DFT results

formula & space group & case & functional & remark & result \\
\hline
ordered In$_{0.25}$Ga$_{0.75}$Ni & R$\bar{3}$m & +3% strain applied along the [11$\bar{2}$0] axis & r²SCAN & - & density of states N(E) averaged over approximately E$_F$ ± 0.2 eV 0.414 states/eV per atom; E$_{strained}$ − E$_{unstrained}$ 4.012 meV/atom; uniaxial normal stress (compression negative) 3.448 GPa \\
Zn$_4$AlGaO$_7$ & P6$_3$/mmc & +1.5% isotropic strain within the (0001) plane & GGA-PBEsol & - & calculated E$_g$^dir 1.202 eV \\
K$_2$MnSe$_2$ & Ibam & - & HSE06 & not the ground state & net magnetization 1.00 μB/atom \\
TaNiGa & F$\bar{4}$3m & - & SevenNet-l3i5 (machine-learned potential) & - & VRH shear modulus G 20.17 GPa; VRH Young's modulus 58.24 GPa; elastic constant C$_{11}$ 240.5 GPa; elastic constant C$_{12}$ 137.8 GPa; elastic constant C$_{44}$ 9.51 GPa; Voigt-Reuss-Hill Poisson ratio ν$_{VRH}$ 0.444 \\
CdZn$_6$Se$_7$ & R3m & +1.5% isotropic strain within the (0001) plane & HSE06 & - & calculated E$_{gap}$ 1.91 eV \\
YPdSn2 & P4/nmm & - & optPBE-vdW & - & density of states N(E) averaged over approximately E$_F$ ± 0.2 eV 0.525 states/eV per atom \\
Sb4As2SeS2 & P-1 & P-1 order & optB88-vdW & doubtful: it includes the strain energy of another functional's geometry & enthalpy of formation -0.16 eV atom⁻¹ \\
RuFeP$_2$ & P2$_1$/m & - & PBEsol+DMFT & - & max. long-lived d moment (PM state) 0.289 μ_B; maximum instantaneous local moment of a d shell 1.643 μ_B; m*/m$_{band}$ 1.405 \\
Pb₂Cu₂Dy & I4/mmm & - & r²SCAN & - & net magnetization 0.94 μB/atom \\
FeCo2Rh & I-4m2 & - & GGA-PBEsol & - & enthalpy of formation 0.06 eV atom⁻¹ \\
B$_2$PAs & R3m & +2.4% isotropic strain within the (10$\bar{1}$0) plane & HSE06 & - & calculated E$_g$^dir 3.391 eV; hole conductivity effective mass (directional harmonic mean) 0.252 m_e \\
CuRh$_2$S$_4$ & Fd$\bar{3}$m & constrained to the CuRh$_2$Se$_4$ lattice & r²SCAN & - & density of states N(E) averaged over approximately E$_F$ ± 0.4 eV 0.645 states/eV per atom \\
hexagonal zirconium monoxide & - & - & r²SCAN & - & a 5.286 Å; unit-cell edge length c 3.194 Å; density 6.910 g cm⁻³; mean distance to the closest neighbouring atom 2.185 Å; minimum first-shell distance around O 2.145 Å; longest center-to-vertex distance in the O coordination polyhedron 2.264 Å \\
ordered ZnS$_{0.5}$Te$_{0.5}$ & I$\bar{4}$2d & - & PET-MAD-S 1.6+D3(BJ) (machine-learned potential) & - & average volume per atom 23.3 Å³/atom \\
BaScIrO$_6$ & P312 & - & BLYP & - & net magnetization 0.22 μB/atom \\
CaAuAs & P6$_3$mc & - & r²SCAN & doubtful: it includes the strain energy of another functional's geometry & enthalpy of formation -0.98 eV atom⁻¹ \\